Computed values

HSE06 hybrid DFT run on corundum (Al2O3), N–Ca defect pair (N_O–Ca_Al), charge +1, spin 1/2, about C1 symmetry, nucleus: O with 1 N at 1.42 Å and 2 Al at 1.87 to 2.07 Å, 1.42 Å from the atom with the most spin (remark: this charge is never the stable one) finished: principal component of A(¹⁷O) with the smallest absolute value = 4.87 MHz, ¹⁷O A-tensor eigenvalue of intermediate magnitude = 8.69 MHz, oxygen-17 hyperfine interaction tensor eigenvalue farthest from zero = -39.6 MHz, core-polarisation term of the isotropic ¹⁷O HFCC = 9.88 MHz
HSE06 hybrid DFT run on rutile SnO2, Zn on the Sn site (Zn_Sn), charge 0, spin 1, about C2v symmetry, nucleus: O with 2 Sn at 2.03 Å and 1 Zn at 2.08 Å, 2.92 Å from the atom with the most spin, mean of 2 alike (remark: a lower, rearranged state exists) finished: principal component of A(¹⁷O) with the smallest absolute value = 0.52 MHz, ¹⁷O A-tensor eigenvalue of intermediate magnitude = -1.28 MHz, oxygen-17 hyperfine interaction tensor eigenvalue farthest from zero = -6.18 MHz, core-polarisation term of the isotropic ¹⁷O HFCC = 2.12 MHz
HSE06 hybrid DFT run on monoclinic ZrO2, Cr on the Zr site (Cr_Zr), charge -1, spin 3/2, about C1 symmetry, nucleus: O with 1 Cr at 2.09 Å and 3 Zr at 2.15 to 2.26 Å, 2.09 Å from the atom with the most spin finished: principal component of A(¹⁷O) with the smallest absolute value = 1.44 MHz, ¹⁷O A-tensor eigenvalue of intermediate magnitude = 1.57 MHz, oxygen-17 hyperfine interaction tensor eigenvalue farthest from zero = 3.90 MHz, core-polarisation term of the isotropic ¹⁷O HFCC = -0.32 MHz
HSE06 hybrid DFT run on α-quartz SiO2 [P3_221], Cu–Ge defect pair (Cu_i–Ge_Si), charge +2, spin 1/2, about C1 symmetry, nucleus: O with 2 Si at 1.63 to 1.66 Å, 2.46 Å from the atom with the most spin finished: principal component of A(¹⁷O) with the smallest absolute value = -7.95 MHz, ¹⁷O A-tensor eigenvalue of intermediate magnitude = -8.05 MHz, oxygen-17 hyperfine interaction tensor eigenvalue farthest from zero = -16.5 MHz, core-polarisation term of the isotropic ¹⁷O HFCC = 1.78 MHz